1. gaseous LaCp2(SH), name: bis(cyclopentadienyl)(sulfanyl)lanthanum: ωB97M-V without VV10//ωB97X-D3(BJ) (remark: not checked against measurements) electronic contribution to the mean static polarizability 25.6 Å³
2. gaseous Co(CO)(NO)(NMe3), name: carbonyl(nitrosyl)(trimethylamine)cobalt: ωB97M-V without VV10//ωB97X-D3(BJ) (remark: not checked against measurements; spin-contaminated) electronic contribution to the mean static polarizability 16.2 Å³